{"compound": "AlSi8As", "space_group": "R3m", "method": "HSE06 hybrid DFT", "minimum vertical separation between the two lowest conduction bands near the CBM (HSE06, up to 5 eV) [eV]": 0.29}
{"compound": "orthorhombic cadmium titanate", "space_group": "Pnma", "method": "r2SCAN meta-GGA", "modulus of elasticity in shear [GPa]": 98, "elastic modulus (E) [GPa]": 255, "measured": "shear modulus 98 GPa (perovskite, isotropic aggregate value)"}
{"compound": "gamma-NiB4O7", "method": "r2SCAN+U", "mass per unit volume [g/cm³]": 3.89, "energy relative to competing phases [meV/atom]": -5}
{"compound": "(10-11) Hf2AlN MAX phase surface", "method": "r2SCAN meta-GGA", "E_vac − E_F [eV]": 3.97}